Computed values

| formula | space group | system | functional | remark | result |
|---|---|---|---|---|---|
| tungsten mononitride (WN) | Pm-3m | magnesium hopping between interstitial positions | r2SCAN | a structure wasn't relaxed in its final electronic state | Bader charge of Mg (in the lowest state) 1.71 e; magnetic moment of Mg (in the lowest state) 0 μB; relaxation volume (in the lowest state) 7.0 Å³; shortest Mg-N distance (in the lowest state) 2.05 Å |
| hafnium oxide (HfO2) | Pca21 | tungsten substitutional on hafnium (W_Hf), charge +1, spin 1/2, about C1 symmetry, nucleus: Hf with 7 O at 2.03 to 2.26 Å, 3.47 Å from the atom with the most spin | PBEsol on HSE06 geometries | hardly checked against measurements for such a metal; the electron may be partly the host's own; the isotropic part lacks core polarization | isotropic ¹⁷⁷Hf hyperfine coupling a 14.6 MHz; axial ¹⁷⁷Hf hyperfine coupling b (A∥ = a + 2b) 0.30 MHz |
| low quartz (silica) | - | phosphorus–gallium defect pair (P_Si–Ga_Si), charge +1, spin 1/2, about C1 symmetry, nucleus: P with 4 O at 1.50 to 1.54 Å, part of the defect, 4.32 Å from the atom with the most spin | DD-PBE0 on HSE06 geometries | HSE06, which gave the structure, may spread the hole too far | net spin on the atom (in its Voronoi cell) 0.000 electrons |
| half-monolayer O on Mo(110), (2×1) structure with O in threefold-coordinated hollow sites | - | one impact of a neutral 25 eV Kr atom, incident along the normal, on a line that passes 0.97 Å from Mo 0.1 Å below the top and 1.70 Å from Mo at the top, slab at 0 K, depths below the host's highest atom, negative above it | r2SCAN molecular dynamics | one trajectory, not a mean | depth of the projectile (at 1.3 fs) -4.12 Å; depth of the projectile (at 9.8 fs) -3.47 Å; depth of the projectile (at 18.4 fs) -2.82 Å; depth of the projectile (at 27.1 fs) -2.17 Å; depth of the projectile (at 36.3 fs) -1.53 Å; depth of the projectile (at 40.7 fs) -1.29 Å |
| pristine (0001) facet of alpha-Al2O3 | - | band of the Hf-O stretch of O bonded to Al and Hf (mixed with the antisymmetric Al-O stretch of O bonded to three Al and Hf; Al-O stretch of O bonded to three Al and Hf; one mode per cell) at the reacting site after the step HfCl3* → HfCl2* + Cl* (earlier: HfCl4 dissociates at its bond to Cl), 1.4 nm² cell | PBEsol | other bonds also changed, which the equation doesn't show; the product may have lower forms | mean length of the stretching bonds 1.919 Å |
| amorphous In-Zn oxide (In:Zn = 2:1) | - | O atom (bonded to 3 In; 3.86 Å from the defect) at an O vacancy holding two H (charge +2; as one H on metal and a hydroxyl; the missing O was bonded to 2 In and 2 Zn; nearest metals Zn at 2.2 Å, In at 2.2 Å, Zn at 2.3 Å, In at 2.6 Å and In at 2.9 Å) | r2SCAN | such values missed their lab check; a learned potential made the glass; includes a lasting rearrangement of the glass | quadrupole coupling C_Q of ¹⁷O 4.74 MHz; field-gradient asymmetry η 0.24 |
| melt-quenched amorphous InGaZnO4 (quench rate 3 K/ps) | - | O atom (neighbours Ga at 1.81 Å (which has 4 O), Zn at 1.88 Å (4 O), In at 2.10 Å (5 O); 3.72 Å from the defect) at an O vacancy with one H 3.6 Å away (charge -1; as H on metal; the missing O was bonded to 2 In and 1 Zn; the metals nearest to the vacant site are Zn at 1.4 Å, Ga at 1.5 Å, In at 2.4 Å, Zn at 2.9 Å and Zn at 3.5 Å) | HSE06 ΔSCF on r2SCAN geometries | not checked against measurements; a learned potential made the glass; metals trap two of the electrons, and in HSE06 such forms are almost never as stable as charge +1; without the cell's charged background, about 0.2 eV higher per unit of positive charge | core-level O 1s binding-energy shift (relative to its element's mean in the defect-free film) -0.59 eV |
| wurtzite GaN | P63mc | interstitial Pt, charge +1, spin 1/2, about C1 symmetry, nucleus: Pt with 3 N at 1.95 to 2.45 Å and 5 Ga at 2.23 to 2.67 Å, part of the defect and with the most spin | HSE06 | transition-metal guests' couplings missed their lab check; the orbital term is left out, and may be large | axial ¹⁹⁵Pt hyperfine coupling b (A∥ = a + 2b) -177 MHz |
| non-crystalline In-Zn oxide of metal composition In:Zn = 5:1 | - | In atom (bonded to 6 O; 3.20 Å from the defect) at an O vacancy (charge +2; the missing O was bonded to 3 In; nearest metals In at 2.3 Å, In at 2.4 Å, In at 2.4 Å, In at 3.2 Å and In at 3.5 Å) | LAK on r2SCAN geometries | such values missed their lab check, which had only other elements; a learned potential made the glass | quadrupole coupling C_Q of ¹¹⁵In -107 MHz |
| bare Ru(0001) | - | C atom (bonded to 2 H and 2 C; one of 2 alike) of intact adsorbed (benzene)(1,3-cyclohexadiene)ruthenium, coverage 0.99 per nm² | r2SCAN on r2SCAN+rVV10 geometries | partly dissociated, with a bond stretched by over 18%; the hole is probably overscreened in this small cell; a charge-transfer final state, so the main line may lie higher | Bader charge of C (with the core hole, counting its charge) -1.04 e; adsorbate's gain of Bader electrons with the core hole (which overstates the charge transfer) 0.83 |
| slab model of the orthorhombic Pbcn ZrO2 (100) surface (free-standing, 6 cation layers) | - | indexed on a 5.0 × 5.6 × 5.2 Å cell, with 1 HF taken up on each face per 29 Å² cell | one-shot HSE06 on r2SCAN+rVV10 orbitals and geometries | this method missed its lab check; the Pbcn crystal isn't quite a minimum; sensitive to the arrangement of H; the k-mesh can miss a band edge | ionisation energy (from the bulk band edge, mean of both faces) 9.22 eV |
| silicon (Si) | - | nitrogen–carbon defect pair (N_i–C_Si), net spin 1 μB at charge 0 and 0 μB at charge -1 | DD-r2SCAN | such values missed their lab check | relaxation energy (charge 0, from the geometry of charge -1) 0.17 eV; Huang Rhys factor (charge 0, from the geometry of charge -1) 5.7; effective phonon energy (charge 0, along the 0/-1 configuration coordinate) 30 meV; relaxation energy (charge -1, from the geometry of charge 0) 0.15 eV; Huang Rhys factor (charge -1, from the geometry of charge 0) 4.8; effective phonon energy (charge -1, along the 0/-1 configuration coordinate) 32 meV |
| ordered Hf0.5Zr0.5O2 | Pc | zinc substitutional on hafnium (Zn_Hf), net spin 1 μB at charge -1 and 0 μB at charge -2 | HISS | one charge is never the lowest (negative U); such values missed their lab check | vertical emission energy if radiative (electron capture at charge -1) 3.35 eV; vertical photoionization energy (electron release from charge -2) 6.36 eV |
| Nb_2 on θ-TaN(0001) terminated by 1 ML NH at the next N sites | - | lowest form found, unreacted with the surface | r2SCAN+rVV10 | this method missed its lab check; rests on an intact structure that is metastable against reacting with the surface; the program warned about an electronic state; the slab's magnetism may be an artefact; an idealized termination | binding energy per atom against isolated adatoms (positive if bound) -0.29 eV; energy to detach one atom as an isolated adatom -0.57 eV; energy per atom relative to the bulk metal 1.92 eV; binding energy per atom against free atoms (positive if bound) 4.84 eV |